## BaSnF4 in P4/nmm
DD-RSH-CAM results
theoretical band gap energy E_g from DD-RSH-CAM: 5.99 eV

## orthorhombic magnesium silicon nitride
DD-RSH-CAM results
theoretical band gap energy E_g from DD-RSH-CAM: 6.49 eV
measured: band gap = 5.6 eV (X-ray emission and absorption)

## Ca3Si2P4 in P21/c
DD-RSH-CAM results
theoretical band gap energy E_g from DD-RSH-CAM: 1.64 eV

## CdAlSbTe in Pmn2_1
DD-RSH-CAM results
theoretical band gap energy E_g from DD-RSH-CAM: 2.30 eV